Calculated properties

Task: estimate the PBEsol result for trigonal S1 Se1 Sn2 [P3m1, trigonal] (on the lattice of Pb2SSe).
Answer: density of electronic states g(E) within roughly 0.2 eV on either side of the Fermi level 0.094 states/eV per atom

Q: What does PBE give for orthorhombic Ag1 Ca2 In1 [Amm2, orthorhombic]?
A: The volume is 29.2 Å3/atom.